DFT results

| Crystal | Symmetry | System | Method | Remark | Result |
|---|---|---|---|---|---|
| Si | Fd-3m | Fe interstitial at the perfect 60° dislocation, Burgers vector 1/2⟨110⟩, line along ⟨110⟩, glide plane (111), core structure: glide set, with a 5/7 ring and its core atoms paired along the line, one defect per 15.4 Å of line | DFT-r2SCAN | this method missed its lab check; the clean dislocation would itself be charged; an electronic state is unsure | segregation energy to the dislocation for charge state +1, sign chosen so that positive means attraction 0.27 eV |
| R-type WS2/MoS2 heterobilayer (WS2 on top) with AbA BcB stacking | - | sites lettered from the bottom, anions in capitals, strained to a common lattice, doped by two symmetric gates, carriers at 300 K, atoms held fixed, steps are vacuum above minus below, each extrapolated to the plane midway between the outermost atoms | r²SCAN+rVV10 | this method missed its lab check | electrostatic potential difference across the stack at an electron concentration of 3×10¹³ cm⁻² 260.6 mV |
| reaction AlH2(acac)* → AlH(acac)* + H* on Al-terminated RuAl(100) | - | acac: acetylacetonate | r²SCAN+rVV10//rev-vdW-DF2 | this method puts whole depositions too far uphill | energy of reaction with all species adsorbed separately 0.43 eV |
| gas-phase reaction Zn(nPr)Cl → ZnHCl + propene | - | - | ωB97M(2)//PBE0-D3(BJ) | not checked against measurements | enthalpy of activation, ΔH‡, at T = 298 K for one step 207.0 kJ mol⁻¹ |
| gas-phase reaction Hf(CH3O)3Cp + cyclo[CH2SiH2CH2SiH2] → Hf(CH2SiH2CH2SiH2(cyclo[CHCHCHCHCH]))(CH3O)3 | - | second reactant: a molecular model of a carbosilane ring of two Si; surface modeled: a low-k organosilicate | ωB97M-V//ωB97X-D3(BJ) | not checked against measurements; another of the model's groups binds in the highest saddle, which may lie too low | activation enthalpy at 298 K relative to the separated reactants on the singlet surface 178.0 kJ mol⁻¹ |
| transition state for conversion of RhCl(PF3)2 and HCOOH into Rh(HCOO)(PF3)2 and HCl by homogeneous vapor-phase protonolysis | - | singlet-state reaction | ωB97X-D3(BJ) | - | length of the developing hydrogen–chlorine bond 1.40 Å; BO_Mayer(H–Cl) of the forming bond 0.73 |
| product complex of the vapor-phase ligand redistribution SnCl2 + Zn(C2H5)2 → Sn(C2H5)Cl + Zn(C2H5)Cl | - | spin multiplicity 1 | ωB97X-D3(BJ) | - | Sn–Cl distance (bond broken in the reaction) 2.59 Å; MBO of the Sn–Cl bond that breaks in the reaction 0.52; Zn–C distance (bond broken in the reaction) 3.64 Å; MBO of the Zn–C bond that breaks in the reaction 0.00; r_Sn–C (bond formed during the reaction) 2.19 Å; Mayer bond order of the Sn–C bond formed in the reaction 1.01 |
| yttrium-doped wurtzite Al0.75Sc0.25N (16.7% of cation sites) | - | (0001)-oriented film at +1% biaxial strain, single Al28Sc12Y8N48 special quasirandom structure | r²SCAN+rVV10 | not checked against measurements | lattice parameter a 3.385 Å; c 4.991 Å |
| alpha-quartz SiO2 | P3221 | Si self-interstitial, charge +3, spin 1/2, about C1 symmetry, nucleus: O with 3 Si at 1.71 to 1.77 Å, 1.77 Å from the atom with the most spin | PBEsol on HSE06 geometries | this charge is never the stable one | ¹⁷O isotropic hyperfine coupling constant -76.3 MHz; A_dip(¹⁷O) (A∥ = A_iso + 2A_dip) -9.84 MHz; eQV_zz/h at the ¹⁷O nucleus 5.63 MHz; spin density integrated over the atom's Voronoi cell 0.068 electrons |
| stepped Rh(211) with one Rh atom at a depth of 2.2 Å replaced by Cu | - | - | RPBE on rescaled rev-vdW-DF2 geometries | the same calculation in rev-vdW-DF2 missed its lab check on pure metals | Cu-for-Rh substitution energy vs. solid copper and rhodium 0.11 eV; segregation energy E_seg with respect to the same type of site at a depth of 4.5 Å (negative if this site is favoured) -0.26 eV |
| SiH2(NMe2)2 adsorbed on bare cubic TaN(100), distorted | - | coverage 0.65 per nm², intact | vdW-DF2 | the same calculation in r2SCAN+rVV10 missed its lab check; the clean slab has a lower form in this method; the thin slab distorts; the surface is metastable, as it has a lower form | binding energy to the surface (negative if bound) -1.67 eV |
| isolated neutral Al–Ba atom pair | - | lowest electronic state found, unrestricted calculation | scalar-relativistic r²SCAN | - | ⟨S^2⟩ at 0.6 Å separation 3.76; ⟨S^2⟩ at 0.7 Å separation 3.76; ⟨S^2⟩ at 0.8 Å separation 8.76; ⟨S^2⟩ at 0.9 Å separation 8.76; ⟨S^2⟩ at 1 Å separation 8.75; ⟨S^2⟩ at 1.1 Å separation 3.79 |